DFT (PBEsol) gives cinnabar HgTe a calculated largest spacing between adjacent energy levels near the Fermi level of 0.353 eV and a calculated gap between the highest occupied and lowest unoccupied levels of 0.353 eV. Experimentally, HgTe (phase not stated) has a band gap of 0.0 eV (zero-gap material).
hybrid DFT (HSE06) gives the (10-10) Mg3Ir2PtIn3 surface (space group P-62m, no. 189) (d_slab = 6.6 Å) (remark: doubtful: it includes the strain energy of another functional's geometry) a surface energy γ of 1.3 J m-2.
r²SCAN+SOC gives Cs2TaCl4I2 (space group I4/mmm, no. 139) (remark: doubtful: a missing or small moment may come from starting with too little spin, or none) a DOS within ~0.4 eV of EF of 0.621 states/eV per atom.
r²SCAN+rVV10 predicts that Mg_{Au} in NaAuO2 (space group Cmcm, no. 63) (1/8 substitution) has an energy of substitution of -3.9 eV.
hybrid DFT (HSE06) gives neutral Zn_{Sc} (5-fold site) in Sc2Zn2O5 (space group R3m, no. 160) (relative to the pure elements, supercell of 36 atoms) (remark: doubtful: it includes the strain energy of another functional's geometry) a ΔEf of 7.0 eV.
DFT (r2SCAN) predicts that the (110) Cs2LuAgF6 surface (space group Fm-3m, no. 225) (d_slab = 6.4 Å) has a nearest-neighbor distance averaged over all atoms of 2.315 Å, a separation of the film's two opposite outermost atomic planes of 5.673 Å and a shortest interatomic distance of 2.070 Å.
DFT (PBEsol) gives Ag substituting for W in WO3 (space group Pm-3m) (1 in 8) (remark: doubtful: the cell isn't fully relaxed) an energy of substitution of 12.7 eV.
DFT (PBEsol) predicts that the (11-20) surface of Co4ZnGa3 (space group R-3m) (8.0 Å film) has a surface energy γ of 2.0 J m-2.
hybrid DFT (HSE06) gives Na_{Ca} in CaRhAl5 (space group P4/mmm, no. 123) (1/4 substitution) an energy of substitution of 1.5 eV.
hybrid DFT (HSE06) gives a neutral Y-on-Zn antisite in YScZnIn (space group F-43m) (32-atom cell, from the pure elements) (remark: doubtful: it includes the strain energy of another functional's geometry) a ΔEf of 1.5 eV.
WC predicts that C_{N} (next to 1 Al and 3 In) in ordered In0.5Al0.5N (space group R3m, no. 160) (1/16 substitution) (remark: doubtful: it includes the strain energy of another functional's geometry) has an energy of substitution of 3.8 eV.
DFT (r2SCAN) gives neutral Mo_{Zr} in HfZrMoN3 (space group P63mc, no. 186) (supercell of 48 atoms) a DOS within ~0.4 eV of EF of 0.475 states/eV per atom.
rVV10 predicts that a two-dimensional crystal of NiNb2S6 (space group C2/m, no. 12) (1L nanosheet) has an energy of cleavage of 0.4 J m-2.
PET-OMAD-S (machine-learned potential) predicts that Ta2Pd4AgHg2 (space group C2/m) has a volume of 16 Å3/atom.
r²SCAN+D3(BJ) predicts that a two-dimensional crystal of NiV2Se6 (space group C2/m, no. 12) (1L nanosheet) has a DOS within ~0.2 eV of EF of 0.284 states/eV per atom.
PET-OMat-S (machine-learned potential) gives K3Ag3As2 (space group R-3m, no. 166) a Hill shear modulus of 8.53 GPa, a VRH-averaged elastic modulus E of 22.70 GPa, an elastic stiffness constant C11 of 37.01 GPa, an elastic stiffness constant C12 of 10.19 GPa, an elastic stiffness constant C13 of 16.33 GPa and an elastic stiffness constant C33 of 43.01 GPa.
DFT (PBEsol) gives Ti6CN (space group P-31c, no. 163) a DOS within ~0.4 eV of EF of 0.944 states/eV per atom.
DFT (PBEsol) predicts that neutral Cu_{i} in AgCu2SbS4 (space group I-42m, no. 121) (supercell of 32 atoms) has a calculated largest spacing between adjacent energy levels near the Fermi level of 0.350 eV and a calculated gap between the highest occupied and lowest unoccupied levels of 0.000 eV.
DFT (PBEsol) predicts that Au substituting for Co in Mo2Rh3Co3 (space group P-6m2) (1 in 9) has a DOS within ~0.4 eV of EF of 0.886 states/eV per atom, a spin polarization around the Fermi energy of -1.93 %, a total spin magnetic moment of the cell of 4 μ_B and a maximum local spin moment of 0.645 μ_B.
DFT-LDA gives the (010) In2GaP2As surface (space group Cm, no. 8) (d_slab = 4.1 Å) (remark: doubtful: it includes the strain energy of another functional's geometry) a surface energy γ of 0.7 J m-2.
DFT (PBEsol) gives Sn_{Ge} in BaNi2Ge (space group P63/mmc, no. 194) (1/8 substitution) a DOS within ~0.4 eV of EF of 0.718 states/eV per atom.
SCAN+rVV10 gives ScMnFe4 (space group F-43m, no. 216) a DOS within ~0.4 eV of EF of 1.046 states/eV per atom, a spin polarization around the Fermi energy of -30.20 % and a maximum local spin moment of 3.690 μ_B.
DFT-LDA predicts that the (11-20) BaSrCuGe surface (space group R3m, no. 160) (d_slab = 8.6 Å) has a DOS within ~0.2 eV of EF of 0.772 states/eV per atom.
BEEF-vdW gives ordered Sr2ZnSb0.5P1.5 (space group Cm, no. 8) (remark: doubtful: it includes the strain energy of another functional's geometry) an excess enthalpy over a mechanical mixture of Ibam Sr2ZnSb2 and Ibam Sr2ZnP2 of 25.79 meV/atom.
DFT (r2SCAN) gives the (100) Rh3Pt surface (space group I4/mmm, no. 139) (d_slab = 9.5 Å) a DOS within ~0.2 eV of EF of 1.698 states/eV per atom.
MACE-MPA-0 (machine-learned potential) predicts that the (11-20) surface of LaRhCuZn (space group R3m) (4.3 Å film) has a surface energy γ of 1.0 J m-2.
r²SCAN+SOC gives Ta substituting for Sc in ScPt2Ag (space group I4/mmm) (1 in 8) (remark: doubtful: it includes the strain energy of another functional's geometry) an energy of substitution of 1.4 eV.
DFT (PBEsol) gives S substituting for F in K4H3F (space group Pm-3m) (1 in 4) a calculated largest spacing between adjacent energy levels near the Fermi level of 3.155 eV and a calculated gap between the highest occupied and lowest unoccupied levels of 0.000 eV.
PET-MAD-S 1.6 (machine-learned potential) gives WPt4 (space group I4/m) (remark: without LO-TO splitting) a highest-frequency Γ mode without LO–TO splitting of 174 cm⁻¹.
HISS predicts that the (110) Fe4ZnGa surface (space group C2/m, no. 12) (d_slab = 10.5 Å) has a DOS within ~0.2 eV of EF of 0.210 states/eV per atom and a spin polarization around the Fermi energy of 0.13 %.
HISS gives Sr2IrRh4Sb3 (space group P-4m2, no. 115) a DOS within ~0.4 eV of EF of 0.466 states/eV per atom.
hybrid DFT (HSE06) gives Li_{Al} in A15 Nb3Al (6.25% Li doping) (remark: doubtful: the cells may differ in a second way, such as a distortion that only some of them made, so their differences needn't come from the stated change) a DOS within ~0.4 eV of EF of 0.899 states/eV per atom.